HSE06-D3(BJ)//r2SCAN+rVV10 gives the reaction N-H* + Ru(EtCp)2 → N-Ru(EtCp)* + EtCpH (Ru(EtCp)2 = bis(ethylcyclopentadienyl)ruthenium) on amorphous Si3N4 with 4.3 NH2 and 4.3 NH per nm² (1.16 nm² cell) (remark: r2SCAN+rVV10 missed its lab check on barriers; a higher saddle may lie on the way; a lower path may exist; its edge-sharing tetrahedra may be unusually reactive; one patch of a glass that a learned potential made; the slab has a lower form) an ETS relative to the separated reactants of 1.68 eV.
HSE06-D3(BJ)//r2SCAN+rVV10 gives the reaction MoCl5 → MoCl4* + Cl* at a full inhibitor layer of ethanol (bound by EtOH + OH* → C2H5O* + H2O; 5.9 per nm²), less one molecule per cell, on amorphous HfO2 film surface with an areal OH density of 6.7/nm² (1.19 nm² of surface per supercell) (remark: not checked against measurements; its electronic state is in doubt; one patch of a glass that a learned potential made) an ETS relative to the separated reactants of 1.14 eV, an activation barrier from the adsorbed state of 1.92 eV and a ΔE‡ shift of the TS level by the inhibitor (inhibited − uninhibited, best site on each) of 4.04 eV.